First-principles data

| Crystal | Symmetry | System | Functional | Remark | Result |
|---|---|---|---|---|---|
| amorphous In-Zn-O with In:Zn = 2:1 | - | O atom (bonded to 4 In; 3.09 Å from the defect) at an O vacancy (charge +2; the missing O was bonded to 3 In and 1 Zn; nearest metals In at 2.3 Å, In at 2.3 Å, In at 2.6 Å, Zn at 2.7 Å and In at 3.3 Å) | HSE06 on r2SCAN geometries | such values missed their lab check; a learned potential made the glass; includes a lasting rearrangement of the glass | ¹⁷O quadrupole coupling C_Q (eQV_zz/h) 2.63 MHz |
| an O vacancy with added 2 H near the interface of Al2O3 on Ge(001) | - | 0.4 Å into the amorphous Al2O3 from interface 1, the upper (001) face of Ge against Al2O3 | DFT-HSE06 | one site in one model; one charge is only metastable; the passivant doesn't stay bonded at the defect; includes a wider rearrangement of the stack; this method missed its lab check | E(+1/0) − EV, with EV of Ge -0.10 eV |
| gas-phase abstraction Hf(N(CH3)2)4 + CH3 → Hf(CH3NCH2)(N(CH3)2)3 + CH4 | - | - | transition-state theory with Eckart tunneling on ωB97M-V//ωB97X-D3(BJ) | not checked against measurements | decadic logarithm of the fraction of reactive collisions in the infinite-pressure limit at 100 °C -7.8; decadic logarithm of the fraction of reactive collisions in the infinite-pressure limit at 200 °C -7.1; decadic logarithm of the fraction of reactive collisions in the infinite-pressure limit at 300 °C -6.5; decadic logarithm of the fraction of reactive collisions in the infinite-pressure limit at 400 °C -6.0 |
| CaMgSi2O6 in the amorphous state | - | reaction Ca-O + NH3 → Ca-NH2 + H-O of one molecule with one Ca-O bond, one 2.36-Å bond chosen as typical, the Ca under attack bonded to 6 O, the departing O to 1 Si, 1 Mg and 1 Ca at 104° and 129° to that bond | transition-state theory on r2SCAN+rVV10 | not checked against measurements; a learned potential made the glass; other bonds change too; may be several orders of magnitude too high; the search is unsure in glasses with a metal; includes the molecule's move from another atom, where it may react more easily; the attacked bond doesn't fully break; no tunnelling or back reaction | intrinsic rate constant at 25 °C with the molecule in place at the bond (log10 of the value in s⁻¹) -26.5 |
| P42/nmc tetragonal HfO2, In on 6.25% of cation sites, compensating O vacancies on 1.56% of O sites | - | Hf30In2O63 SQS supercell, one configuration, matched to the polar phase's (001) plane at 0% biaxial strain, own lowest-energy orientation | HSE06 on r2SCAN+rVV10 geometries | not checked against measurements; the tetragonal cell is distorted, and is tetragonal only on average | HOMO energy relative to the polar Pca2_1 film, anion-aligned -0.05 eV; ΔE_CBM vs polar Pca21 film (anion alignment) 0.04 eV |
| the gas-phase dissociation SbCl3(NHMe2) → SbCl3 + HNMe2 | - | - | ωB97M-V//ωB97X-D3(BJ) | not checked against measurements | bond dissociation energy (BDE) at 0 K 0.62 eV |
| decomposition of Zr(C2H4)Br3* to ZrBr3* + C2H4* on D0₂₃-structured (I4/mmm) ZrAl3(110) with Al termination | - | - | harmonic transition-state theory on RPBE//rev-vdW-DF2 | - | log10(kf/s⁻¹) at 200 °C 6.2; log10(kf/s⁻¹) at 300 °C 7.4; log10(kf/s⁻¹) at 400 °C 8.3; log10 of the reverse reaction rate per site in s⁻¹ at unit coverages and 300 °C 9.3 |
| wurtzite AlN | P63mc | O on N's site next to interstitial H, net spin 1 μB at charge +1 and 0 μB at charge 0 | DFT-HSE06 | one charge is never the lowest (negative U); such energies were too low in their lab check | vertical emission energy for radiative electron capture at charge state +1 2.54 eV; vertical excitation energy from the defect level to the CBM, initial charge state 0 5.33 eV; Eem^vert (h⁺ capture, initial q = 0) 0.27 eV; vertical optical transition energy for hole ionization at q = +1 3.06 eV |